{"formula": "a free-standing (111) film of 3 cation layers cut from monoclinic (P21/c) ZrO2", "case": "in-plane lattice relaxed, with areas as cut, bare", "xc": "r2SCAN+rVV10", "remark": "not checked against measurements", "average bond length d_avg in cation layer 1 from the surface (mean of both sides of the slab) [angstrom]": 2.101, "average bond length d_avg in cation layer 2 from the surface (mean of both sides of the slab) [angstrom]": 2.120}
{"formula": "substrate-free HfO2 film 6 cation layers thick, cut parallel to the (001) plane of the monoclinic P21/c crystal", "case": "with 2 × (O added as a peroxide) on each face per 26 Å² cell", "xc": "r2SCAN+rVV10", "remark": "not checked against measurements", "average bond length d_avg in cation layer 1 from the surface (mean of both sides of the slab) [angstrom]": 2.102, "average bond length d_avg in cation layer 2 from the surface (mean of both sides of the slab) [angstrom]": 2.120, "average bond length d_avg in cation layer 3 from the surface (mean of both sides of the slab) [angstrom]": 2.122}